* CaHfPb<sub>2</sub>O<sub>6</sub> (P4mm), fixed BaHfPb<sub>2</sub>O<sub>6</sub> cell: HSE06 hybrid DFT (remark: doubtful: two programs disagree under PBEsol) mean distance between the calcium site and the 12 closest atoms 2.950 angstrom